Calculated properties

Interstitial H in Pd in Fm-3m (most stable site without zero-point energy, H next to 4 Pd, H taken from H2 gas) was studied in DFT (r2SCAN) (remark: run without spin, though r2SCAN would give the crystal moments), where its solution energy without ZPE correction equals -0.09 eV.

Within PBE0-D3(BJ) on r2SCAN+rVV10 geometries, one Kr atom in Si₃N₄ glass (at the minimum-energy site of one simulation cell, centre 2.68 Å from the closest atom of the guest-free glass, closest contact Kr···Si = 2.77 Å) (remark: not checked against measurements; a learned potential made the glass) is found to have an incorporation energy relative to the isolated gas species (negative if bound) of 1.40 eV.

One HCl molecule in FSG (SiOF) with 7 at.% F (modeled as Si₃₆F₈O₆₈) (at the minimum-energy site of one simulation cell, centre 3.12 Å from the closest atom of the guest-free glass, closest contact H···F = 2.01 Å) was studied in PBE0-D3(BJ) on r2SCAN+rVV10 geometries (remark: not checked against measurements; the glass is a bond-switching model), where its incorporation energy relative to the isolated gas species (negative if bound) equals -0.44 eV.

Within r2SCAN on r2SCAN+rVV10 geometries, one Ar atom in Al₃O₃N glass (at the minimum-energy site of one simulation cell, centre 2.14 Å from the closest atom of the guest-free glass, closest contact Ar···O = 2.50 Å) (remark: not checked against measurements; a learned potential made the glass) is found to have an incorporation energy relative to the isolated gas species (negative if bound) of 2.25 eV.

Within HSE06 on r2SCAN geometries, Mo interstitial in a-Ta₂O₅ (+4 charge state, Fermi level at the middle of the gap, averaged over supercells using the most stable site in each) (remark: not checked against measurements; a learned potential made the glass) is found to have a dissolution energy with respect to a free Mo atom of -7.75 eV.

A chlorine interstitial (Clᵢ) in cubic TiN in Fm3̄m (ground-state site, Cl source gas: Cl₂) was studied in PBEsol on rescaled r2SCAN geometries (remark: not checked against measurements; the small cell strains the interstitial, raising its energy), where its solution energy without ZPE correction equals 8.19 eV and its impurity solution energy after r2SCAN zero-point correction equals 8.24 eV.

Within r2SCAN+rVV10, one CO2 molecule in a-Si:H (10% H, H₁₂Si₁₀₈ cell) (at the minimum-energy site of one simulation cell, centre 2.8 Å from the closest atom of the guest-free glass, closest contact O···Si = 2.87 Å) (remark: not checked against measurements; a learned potential made the glass; for the intact gas, which may also react with the glass) is found to have an incorporation energy relative to the isolated gas species (negative if bound) of 0.55 eV and an E_sol(with ZPE) − E_sol(without ZPE) of 0.02 eV.

one additional Ga atom in an amorphous SiOₓ network with x = 1.5 (+3 charge state, Fermi level at the middle of the gap, averaged over supercells using the most stable site in each) was studied in r2SCAN+rVV10 on r2SCAN geometries (remark: not checked against measurements; the glass is a bond-switching model; charge or spin leaves the guest in some cells), where its formation energy in the Ga-rich limit (bulk Ga reference) equals 6.77 eV and its dissolution energy with respect to a free Ga atom equals 3.74 eV.

Ru interstitial in a-Zr₂Al₂O₇ (+2 charge state, Fermi level at the middle of the gap, averaged over supercells using the most stable site in each) was studied in PBEsol on r2SCAN geometries (remark: not checked against measurements; a learned potential made the glass; the glass settled further in some cells), where its formation energy in the Ru-rich limit (bulk Ru reference) equals 2.75 eV and its dissolution energy with respect to a free Ru atom equals -5.01 eV.

Within r2SCAN on r2SCAN+rVV10 geometries, one H2O molecule in La₂O₃ glass (at the minimum-energy site of one simulation cell, centre 2.64 Å from the closest atom of the guest-free glass, closest contact H···O = 1.54 Å) (remark: not checked against measurements; a learned potential made the glass; for the intact gas, which may also react with the glass; a structure isn't fully relaxed) is found to have an incorporation energy relative to the isolated gas species (negative if bound) of -1.26 eV.

One Cl2 molecule in porous organosilicate glass (SiCOH) with two methyl groups to three Si (modelled as Si27C18O45H54) (at one cell's lowest site, centred 2.5 Å from the nearest atom of the undisturbed glass, closest contact Cl to H 2.86 Å) was studied in PBE0-D3(BJ) on r2SCAN+rVV10 geometries (remark: not checked against measurements; the glass is a bond-switching model; for the intact gas, which may also react with the glass), where its incorporation energy relative to the isolated gas species (negative if bound) equals -0.46 eV.

Within r2SCAN on r2SCAN+rVV10 geometries, one H2 molecule in GeS₂ glass (at the minimum-energy site of one simulation cell, centre 3.26 Å from the closest atom of the guest-free glass, closest contact H···S = 3.18 Å) (remark: not checked against measurements; a learned potential made the glass) is found to have an incorporation energy relative to the isolated gas species (negative if bound) of -0.02 eV.

A carbon interstitial (Cᵢ) in orthorhombic Ni₂Si in Pnma (C incorporated from CH₄ with loss of H₂, at its preferred site coordinated to 2 Si and 4 Ni) was studied in DFT (r2SCAN) (remark: not checked against measurements), where its solution energy without ZPE correction equals 4.15 eV and its solution energy E_sol including zero-point energy equals 3.60 eV.

S trapped at a vacancy in Cu in Fm-3m (S next to 12 Cu, including the vacancy's formation, S taken from S2 gas) was studied in PBEsol on rescaled r2SCAN geometries (remark: not checked against measurements), where its solution energy without ZPE correction equals -0.20 eV and its impurity solution energy after r2SCAN zero-point correction equals -0.21 eV.

Within r2SCAN+rVV10 on r2SCAN geometries, Ir interstitial in a-Al₂O₃ (+3 charge state, Fermi level at the middle of the gap, averaged over supercells using the most stable site in each) (remark: not checked against measurements; a learned potential made the glass; the glass settled further in some cells) is found to have a formation energy in the Ir-rich limit (bulk Ir reference) of 5.96 eV and a dissolution energy with respect to a free Ir atom of -1.61 eV.

Within DFT (r2SCAN), a sulfur interstitial (Sᵢ) in tetragonal TiAl in P4/mmm (S incorporated from H₂S with loss of H₂, at its preferred site coordinated to 4 Ti and 2 Al) (remark: not checked against measurements; run without spin, though r2SCAN would give the crystal moments) is found to have a solution energy without ZPE correction of 0.64 eV and a solution energy E_sol including zero-point energy of 0.58 eV.

Al interstitial in a-SiO₂ (charge state 0, averaged over the lowest-energy site in each cell) was studied in PBEsol on r2SCAN geometries (remark: not checked against measurements; a learned potential made the glass), where its formation energy in the Al-rich limit (bulk Al reference) equals 1.81 eV and its dissolution energy with respect to a free Al atom equals -2.00 eV.

Within RPBE on r2SCAN geometries, Ag on C's site in TiC in Fm-3m (remark: not checked against measurements) is found to have a heat of solution of silver (references: bulk Ag, diamond-phase carbon) of 4.96 eV.

Within PBE0-D3(BJ) on r2SCAN+rVV10 geometries, one NH3 molecule in threefold-coordinated (sp²) amorphous BN (at the minimum-energy site of one simulation cell, centre 2.03 Å from the closest atom of the guest-free glass, closest contact N···B = 1.53 Å) (remark: not checked against measurements; the glass is a bond-switching model; bonds of the glass change; for the intact gas, which may also react with the glass) is found to have an incorporation energy relative to the isolated gas species (negative if bound) of -3.11 eV.

Within r2SCAN+rVV10, one CO molecule in organosilicate glass (SiCOH) with one methyl group to each Si (modelled as Si22C22O33H66) (at one cell's lowest site, centred 2.31 Å from the nearest atom of the undisturbed glass, closest contact O to H 2.62 Å) (remark: not checked against measurements; the glass is a bond-switching model) is found to have an incorporation energy relative to the isolated gas species (negative if bound) of -0.22 eV and an E_sol(with ZPE) − E_sol(without ZPE) of 0.02 eV.

The bound C–vacancy pair, with the vacancy on the Si site, in orthorhombic TiSi₂ in Fddd (C with 3 Si and 1 Ti neighbors, incl. Si vacancy formation, μ_C from CH₄ with H₂ as product, μ_Si from pure Si) was studied in DFT (r2SCAN) (remark: not checked against measurements), where its solution energy without ZPE correction equals 4.29 eV and its solution energy E_sol including zero-point energy equals 3.71 eV.

Within PBEsol on r2SCAN geometries, titanium replacing tantalum (TiTa) in hexagonal TaN in P6̄m2 (remark: not checked against measurements) is found to have a heat of solution of titanium (references: bulk Ti and bulk Ta) of -0.73 eV.

Manganese replacing titanium (MnTi) in tetragonal Ti₂N in P4₂/mnm (Δμi ≤ 0 and vacancy E_f ≥ 0 as the only bounds on the rich limits, no limits from other compounds) was studied in PBEsol on r2SCAN geometries (remark: not checked against measurements), where its dissolution energy of Mn from bulk Mn (Ti-rich) equals 1.78 eV and its dissolution energy of Mn from bulk Mn (N-rich) equals -0.43 eV.

Within HSE06 on r2SCAN geometries, Mo interstitial in a-Zr₂Al₂O₇ (charge state 0, averaged over the lowest-energy site in each cell) (remark: not checked against measurements; a learned potential made the glass; an electronic state is unsure) is found to have a dissolution energy with respect to a free Mo atom of -1.58 eV.